DFT results

With MACE-MPA-0 (machine-learned potential), we obtain for the (110) surface of Fe4Co3PtNi2 (P4mm) (4.0 Å film) a specific surface energy of 1.98 J m⁻².

Calculations on Ga2In2Mg(100) surface (P4/mbm) (d_slab = 3.6 Å) with PBEsol yield a theoretical energy gap of 0.00 eV.

With HSE12, we obtain for AlMnY3PS6 (P1) (near configuration) (remark: not the ground state) a theoretical widest DOS gap near the Fermi level EF of 0.712 eV, a theoretical occupied-unoccupied gap of 0.473 eV, a total magnetic moment per cell of 8 μ_B and a maximum local spin moment of 4.153 μ_B.

With r2SCAN, we obtain for a substitutional Pb impurity at the In site (Pb_In) (next to 4 P) in Al3In3P5Sb (Pm) (1 out of 6) a substitution energy of 1.61 eV.

With HSE06, we obtain for Ag6Cd2HgSn3S6Se6 (P1) a mass density of 5.457 g/cc, a mean nearest-neighbour distance of 2.491 Å, a cell parameter a of 7.459 Å, a cell length b of 8.292 Å, a cell parameter along the c axis of 11.11 Å and an average distance between Hg and its 4 nearest neighbours of 2.656 Å.

With HSE06, we obtain for O substituting for C in Nb3Al2C (P4132) (1 in 4) (remark: doubtful: it includes the strain energy of another functional's geometry) a substitution energy of -2.41 eV.

With HSE06, we obtain for CoV5(010) surface (Cmmm) (d_slab = 6.1 Å) a mean density of states in a window of roughly ±0.2 eV centred on EF of 0.912 states/eV per atom.

With PBEsol, we obtain for V9Te7Se (P1) an average distance between Te and its 5 nearest neighbours of 2.721 Å.

Calculations on Mo2WGe6(010) surface (Immm) (d_slab = 8.2 Å) with r2SCAN yield a mean density of states in a window of roughly ±0.2 eV centred on EF of 0.578 states/eV per atom.

Calculations on WTa2O6 (C2/m) with PBEsol yield an atomic volume of 11.2 Å3/atom.

With r2SCAN, we obtain for a substitutional Mg impurity at the Zn site (Mg_Zn) in chalcopyrite-type zinc germanium phosphide (1 out of 8) a substitution energy of -0.26 eV.

Calculations on a substitutional P impurity at the N site (P_N) in potassium nitride (K3N) (P6_3/mcm) (1 out of 6) with vdW-DF2 yield a mean density of states in a window of roughly ±0.4 eV centred on EF of 0.841 states/eV per atom.

Calculations on a substitutional Cr impurity at the Mn site (Cr_Mn) in RhMn4Ta (F-43m) (1 out of 16) with LDA (remark: doubtful: the average over energy may be far from the value at the Fermi level itself, and can even change the other way) yield a mean density of states in a window of roughly ±0.4 eV centred on EF of 1.263 states/eV per atom.

Calculations on HfPt2S6 (R-3) with r2SCAN+D3(BJ) yield a me* of 1.06 m0.

With PBEsol, we obtain for Ni5MnSb (P4/mmm) a mean density of states in a window of roughly ±0.4 eV centred on EF of 0.923 states/eV per atom, a spin polarization near the Fermi level of 26.52 % and a maximum local spin moment of 3.140 μ_B.

With SevenNet-l3i5 (machine-learned potential), we obtain for TiHfN (C2/m) a min. optical phonon freq. at Γ (imag. as negative) of 89.58 1/cm.